First-principles data

Within HSE03, a Ru1 Ti4(10-10) slab in R-3m, No. 166 (thickness t = 6.4 Å) is found to have a WF of 3.4 eV.
a B1 N1 Zr2(001) slab in Cmcm, No. 63 (thickness t = 12.7 Å) was studied in r²SCAN+rVV10, where its WF equals 3.3 eV.
a dinickel boride(001) slab in Pnma, No. 62 (thickness t = 9.3 Å) was studied in optB86b-vdW, where its WF equals 5.0 eV.
A (001) surface slab of La1 Sn1 (~13 Å thick, outermost La replaced by Sr) was studied in r²SCAN, where its WF equals 3.0 eV.
Within r²SCAN, an Ag1 Cu1 Sb1(100) slab in P4/nmm, No. 129 (thickness t = 12.5 Å) is found to have a WF of 4.7 eV.
Within r²SCAN+SOC, the (100) surface of Au4Cu3 in I4/mmm (5.8 Å film) is found to have a WF of 4.8 eV.
A (10-10) film of Sr2Cu3Al6 (about 13 Å thick (on the ordered crystal's own axes), with Au for the outermost Cu) was studied in DFT-LDA, where its WF equals 3.5 eV.
Within r²SCAN, a Ga1 La2 Rh2(110) slab in Cmce, No. 64 (thickness t = 5.1 Å) is found to have a WF of 3.1 eV.
Within r²SCAN, an Au1 In1 Pd2 Sc4(11-20) slab in R-3m, No. 166 (thickness t = 4.7 Å) is found to have a WF of 3.6 eV.
Within DFT-LDA, a sheet of BiTeSe4 in P2/m (2 layers) is found to have a WF of 5.7 eV.
Within HSE, the (110) surface of InSn2Sb in I-42d (7.0 Å film) (remark: doubtful: the k-mesh, or the interpolation on it, may be too coarse) is found to have a WF of 4.3 eV.
an Ir1 O1 Ti3(110) slab in Cmcm, No. 63 (thickness t = 11.4 Å) was studied in r²SCAN+rVV10 (remark: doubtful: the cells may differ in a second way, such as a distortion that only some of them made, so their differences needn't come from the stated change), where its WF equals 3.6 eV.